Computed values

* zinc-blende GaSb in F-43m, Fe on Ga's site, charge -1, 4 unpaired electrons: r2SCAN Fe–Sb distance to the 4 nearest Sb neighbors 2.60 angstrom, Fe–Sb stretching force constant for the 4 nearest Sb neighbors 5.1 eV/Å²